Crystal, Space group, System, Theory, Remark, Result
the reaction SiBr3I* → SiBr2I* + Br* on Si-terminated C49-TiSi2(021) (axes a < c < b), -, -, r2SCAN+rVV10//rev-vdW-DF2, not checked against measurements; the surface itself rearranges; a bond is so stretched that an adsorbate may be little more than its pieces, reaction energy (each species adsorbed separately) -1.67 eV
aqueous-phase OH⁻-induced scission of the silicon–nitrogen bond in SiH3-NHSiH3 (a cluster representing hydrogen-rich nitride or polysilazane), -, "3 further explicit waters, etchant at 1 mol/L, an alternative to the lowest path found, associative path", r2SCAN-D4/SMD//B3LYP-D4, this method missed its lab check; the vibrations don't confirm a saddle; ωB97M-V's Si-N barriers are far below those from measured etch rates, Gibbs energy barrier at 25 °C (largest rise from the reactants or any minimum reached first) 41.7 kJ/mol
amorphous In-Zn mixed oxide with a molar In-to-Zn ratio of 1:3, -, "O atom (neighbours Zn at 1.92 Å (which has 4 O), Zn at 2.04 Å (4 O), Zn at 2.06 Å (5 O), In at 2.20 Å (5 O)), defect-free, quenched sample 3, 1 eV broadening, energy scale calibrated to ZnO's measured peak", LAK with a full core hole on r2SCAN geometries, such values missed their lab check; a learned potential made the glass, onset of the O K-edge absorption (where the cross-section reaches 0.25 Mb) 531.75 eV; centroid of the O K-edge absorption (over 528 to 548 eV) 538.68 eV; peak energy of the O K-edge absorption (1st of 3 peaks) 534.1 eV; peak energy of the O K-edge absorption (2nd of 3 peaks) 541.1 eV; peak energy of the O K-edge absorption (3rd of 3 peaks) 545.4 eV
Ru(EtCp) adsorbed on Ru(10-15), -, -, rev-vdW-DF2, this method missed its lab check, "formation energy (against Ru(s), CH4(g) and H2(g)) 4.34 eV"
Al self-diffusion along the Σ5 (310)[001] symmetric tilt grain boundary in fcc Al, -, -, r2SCAN, this method missed its lab check, migration barrier of the Al vacancy (along [001]) 0.38 eV; migration barrier of the Al vacancy (along [1-30]) 0.49 eV; migration barrier of the Al self-interstitial (along [001]) 0.22 eV; migration barrier of the Al self-interstitial (along [1-30]) 0.55 eV
gas-phase reaction Cu(thd)2 + HF → CuF(thd) + Hthd, -, "thd: 2,2,6,6-tetramethyl-3,5-heptanedionato", r2SCAN-D4//ωB97M-V, not checked against measurements; the saddle lies below the separated products; the barrier from the reactants' complex may be much higher, "activation enthalpy at 298 K (one step, from separated reactants) 1.3 kJ/mol"
distorted cubic TaN(100) without adsorbates, -, "F atom (bonded to C; one of 6 alike) of intact adsorbed hexafluoroacetylacetone (enol), coverage 0.65 per nm²", r2SCAN+rVV10, "the thin slab distorts; the surface is metastable, as it has a lower form", bond length F-C 1.35 Å; height above the adsorbate-free surface's top heavy atom 2.7 Å
wurtzite AlN, P63mc, "Ba on Al's site, charge -1, no free-carrier scattering, 1e20 defects/cm³", HSE06 (partly with r2SCAN force constants) + T-matrix and Boltzmann transport, "the same calculation in r2SCAN missed its lab check on dopants that give free carriers; the defect's scattering is probably a little low; from a small supercell, whose images affect the defect strongly", mean phonon-defect scattering rate (2 THz) 27 ns⁻¹; mean phonon-defect scattering rate (3 THz) 350 ns⁻¹; mean phonon-defect scattering rate (4 THz) 130 ns⁻¹; mean phonon-defect scattering rate (6 THz) 83 ns⁻¹; mean phonon-defect scattering rate (8 THz) 130 ns⁻¹; mean phonon-defect scattering rate (12 THz) 140 ns⁻¹
gaseous Nb(NEt2)2, -, name: bis(diethylamido)niobium, B2GP-PLYP-D3(BJ)//ωB97X-D3(BJ), "the doublet is spin-contaminated, so the true gap may differ much", electronic energy of the doublet relative to the quartet 0.41 eV
otherwise H-covered Si(001)-2×1 with rebonded SB steps, -, "reaction Ge2H6(g) → GeH3* + GeH3* (dissociative adsorption) at two neighbouring rebonded atoms at a step's foot (bare Si and bare Si), 4.73 nm² cell", RPBE//r2SCAN+rVV10, r2SCAN+rVV10 missed its lab check on barriers, activation barrier (from the adsorbed state) 0.53 eV; transition-state energy (relative to the separated reactants) 0.61 eV; overall barrier (largest rise from any state to a later one) 0.61 eV
gas-phase EI fragmentation GaHBr + e⁻ → [GaH]⁺ + Br + 2e⁻, -, -, ωB97M-V//ωB97X-D3(BJ), not checked against measurements, thermochemical threshold energy at 0 K 10.68 eV
anatase (O2Ti), -, "titanium vacancy, charge -1, spin 1/2, about Cs symmetry", HSE06, this charge is never the stable one; the state is in doubt, net spin on all the O atoms 1.02 electrons; net spin on all the Ti atoms -0.02 electrons
beta-N4Si3, "P63/m, hexagonal", "silver at an interstitial site, net spin 1 μB at charge 0 and 0 μB at charge -1", r2SCAN + one-dimensional multiphonon theory with HSE06 coupling, "depends on where the coupling is taken; such values missed their lab check badly, and real capture can be far faster", direct multiphonon capture cross-section at 300 K (electron capture at charge 0) 1.2e-15 cm²
amorphous SiO2 with 4.1 OH per nm², -, "tetrakis(ethylmethylamido)hafnium adsorbed on a full inhibitor layer of trimethoxy(propyl)silane (bound by Si(nPr)(OMe)3 + H* → SiC5H13O2* + CH4O; 2.8 per nm²), less one molecule per cell,, 1.45 nm² cell", transition-state theory on rev-vdW-DF2//r2SCAN+rVV10, not checked against measurements; crowded by its periodic images; one patch of a glass that a learned potential made; the slab has a lower form; with estimated vibrations, Arrhenius activation energy of molecular desorption (250 °C) 0.90 eV; log10 of the rate constant of molecular desorption in s⁻¹ (150 °C) 9.7; log10 of the rate constant of molecular desorption in s⁻¹ (250 °C) 11.8
silicon-doped wurtzite Al0.75Sc0.25N (6.25% of the cation sites) with 2.08% compensating cation vacancies, -, "(0001) film at +2% biaxial strain, one quasi-random Al32Sc12Si3N48 cell", r2SCAN, not checked against measurements, static permittivity perpendicular to c (at fixed strain) 9.64; static permittivity along c (at fixed strain) 13.41
4H-SiC, P63mc, "Pb on Si's site, 4H polytype, hexagonal (h) Si site, neutral, 1e20 defects/cm³", PBEsol (partly with r2SCAN force constants) + T-matrix and Boltzmann transport, "the same calculation in r2SCAN missed its lab check; from a small supercell, whose images affect the defect strongly", lattice thermal conductivity at 300 K (perpendicular to c) 136 W/(m K); lattice thermal conductivity at 300 K (along c) 119 W/(m K)
a-In–Ga–Zn–O with cation ratio In:Ga:Zn = 3:1:1, -, "Zn atom (bonded to 4 O; 2.52 Å from the defect) at interstitial H (charge -1; as a hydroxyl; nearest metals Zn at 2.3 Å, Zn at 2.5 Å, In at 2.5 Å, In at 2.8 Å and Ga at 3.0 Å)", r2SCAN, "not checked against measurements; a learned potential made the glass; metals trap two of the electrons, and in HSE06 such forms are almost never as stable as charge +1; includes a lasting rearrangement of the glass; without the cell's charged background, about 0.2 eV higher per unit of positive charge; with the core hole its sign may differ", initial-state Zn 1s binding-energy shift (relative to its element's mean in the defect-free film) 0.32 eV; initial-state Zn 1s binding-energy shift (relative to the same atom without the defect) 0.15 eV
t-phase HfO2 (P42/nmc) with 18.8% Y (cation-site basis) and 4.69% compensating O vacancies (O-site basis), -, "stress-free, one quasi-random Hf26Y6O61 cell", r2SCAN, "the same calculation in r2SCAN+rVV10 missed its lab check; the polar phase is strongly distorted; the tetragonal cell is distorted, and is tetragonal only on average; nearer to cubic than to tetragonal", energy relative to the polar Pca21 phase -47.5 meV per formula unit
"bcc molybdenum (110)/(114) grain boundary (Σ3, asymmetric tilt about [1-10])", -, -, r2SCAN + Landauer transport, this method missed its lab check, specific resistance 0.886 fΩ m²; mean electron reflection probability (incident from the (110) grain) 49.9 %; mean electron reflection probability (incident from the (114) grain) 52.8 %; Landauer conductance per area 0.5799 ×10¹⁵ S/m²
aqueous half-reaction [Fe(OH)3(H2O)3] + H⁺ + e⁻ ⇌ [Fe(OH)2(H2O)4], -, -, r2SCAN-D4/SMD//B3LYP-D4 with 12 explicit outer waters, the method's mean absolute error on like measurements is 0.30 V, standard reduction potential vs SHE 0.03 V
unsupported (111) nanosheet comprising 8 cationic layers of orthorhombic Pbcn-HfO2, -, "indexed on a 4.9 × 5.7 × 5.2 Å cell, bare", one-shot HSE06 on r2SCAN+rVV10 orbitals and geometries, this method missed its lab check; the k-mesh can miss a band edge, "ionisation energy (from the bulk band edge, mean of both faces) 8.62 eV"
CH3O on Al-terminated theta-CuAl2(001), -, 1.46 nm² cell, r2SCAN+rVV10//rev-vdW-DF2, not checked against measurements, "mean formation energy per adsorbate (0.7 per nm², against CH4(g), H2O(g) and H2(g)) -0.57 eV; mean formation energy per adsorbate (2.7 per nm², against CH4(g), H2O(g) and H2(g)) -0.47 eV"
two-atom system of uncharged Sc and La in free space, -, lowest electronic state found, scalar-relativistic r2SCAN, -, energy of the next electron configuration found above the lowest (2.2 Å apart) 0.11 eV; energy of the next electron configuration found above the lowest (2.4 Å apart) 0.08 eV
gaseous ZrCl(OMe)2⁻, -, "singlet, anion of: chlorodimethoxozirconium", ωB97X-D3(BJ), -, Zr-Cl distance 2.437 Å; Zr-O distance (center to ligand) 1.940 Å; smallest Cl-Zr-O angle 120 degrees; largest Cl-Zr-O angle 121 degrees; O-Zr-O angle 118 degrees
Cl_Zr in freestanding 1L ZrNCl (β phase), -, -, rev-vdW-DF2, -, most stable charge with Fermi level in mid gap -1 e
protonolysis reaction NiCl2(g) + N2H4(g) → Ni(NH2NH)Cl(g) + HCl(g), -, -, ωB97X-D3(BJ), a ground state's spin is unsure, Ni-N distance (new bond in the first product) 1.78 Å; Ni-N Mayer bond order (new bond in the first product) 1.27; Hirshfeld charge on the Ni in the first product 0.31 e
first intermediate in the aqueous cleavage of the Ge-Si bond of GeH(GeH3)2-SiH3 (a cluster model of SiGe) by F⁻, -, "3 further explicit waters, etchant at 1 mol/L, direct path with no adduct; at this point: with the bond broken and a new group on the center", ωB97M-V/SMD//B3LYP-D4, -, Ge-Si Wiberg bond order (bond to the leaving group) 0.06; intrinsic atomic orbital charge on the central Ge 0.56 e; intrinsic atomic orbital charge on the leaving Si -0.24 e; Ge-F Wiberg bond order (new bond) 0.50
perovskite BaTiO3 with 1 Ti replaced by Al and 1 O by F in a supercell of 8 formula units, -, "lowest arrangement found, stress-free, space group Cm, pseudocubic axes a ≤ b ≤ c, single domain at 0 K and fixed strain", PBEsol, "the same calculation in r2SCAN+rVV10 missed its lab check; seems to include a switch that may be irreversible; the cell is polar, so this may be a frozen ferroelectric's response", "permittivity between fields of ±1 MV/cm (along b) 169; polarization induced by 1 MV/cm (along b, in the stiffer sense) 7.59 μC/cm²; energy density stored at 1 MV/cm (along b, in the stiffer sense) 3.19 J/cm³; polarization induced by 1 MV/cm (along b, in the softer sense) 22.25 μC/cm²; energy density stored at 1 MV/cm (along b, in the softer sense) 3.71 J/cm³"
cubic BAs, F-43m, "H migration by the interstitial mechanism, path: the lowest for long-range travel, charge -1", r2SCAN, not checked against measurements, lowest principal value of the saddle's elastic dipole less the ground state's orientation average (positive if it expands the crystal) -12.2 eV; middle principal value of the saddle's elastic dipole less the ground state's orientation average (positive if it expands the crystal) -1.9 eV; highest principal value of the saddle's elastic dipole less the ground state's orientation average (positive if it expands the crystal) 15.4 eV
amorphous Ga-Zn mixed oxide with a molar Ga-to-Zn ratio of 1:5, -, "Zn atom (neighbours O at 1.89 and 1.97 Å; H at 1.58 Å; nearest metal Zn at 3.16 Å; 1.58 Å from the defect) at an O vacancy holding one H (charge 0; as H on metal; the missing O was bonded to 1 Ga and 3 Zn; nearest metals Ga at 1.7 Å, Zn at 2.1 Å, Zn at 2.1 Å, Zn at 2.5 Å and Ga at 3.2 Å)", LAK on r2SCAN geometries, not checked against measurements; a learned potential made the glass; the isotropic part lacks core polarization; this form is never the stable one in HSE06, isotropic ⁶⁷Zn hyperfine coupling -17.8 MHz; principal ⁶⁷Zn hyperfine value (smallest in size) -11.1 MHz; principal ⁶⁷Zn hyperfine value (middle in size) -20.5 MHz; principal ⁶⁷Zn hyperfine value (largest in size) -21.9 MHz
amorphous In-Zn oxide (In:Zn = 1:2), -, "O atom (bonded to 1 In and 3 Zn; 3.41 Å from the defect) at interstitial H (charge -1; as a hydroxyl; nearest metals Zn at 2.5 Å, Zn at 2.5 Å, Zn at 2.7 Å, In at 2.9 Å and Zn at 3.1 Å)", LAK on r2SCAN geometries, "such values missed their lab check; a learned potential made the glass; it may ionize in a larger cell; metals trap two of the electrons, and in HSE06 such forms are almost never as stable as charge +1; includes a lasting rearrangement of the glass", quadrupole coupling C_Q of ¹⁷O 1.86 MHz
GeH4(ads) on surface-fluorinated α-phase Al2O3(0001) with 15.3 bridging F per 100 Å², -, "coverage 0.73 per nm², intact", r2SCAN+rVV10, -, shortest nonbonded distance from adsorbate Ge to surface F 3.55 Å; largest change in Ge-H bond length on adsorption 0.002 Å